DFT results

* Al2NbTi3 (#123): PBEsol enthalpy of formation -0.3 eV atom⁻¹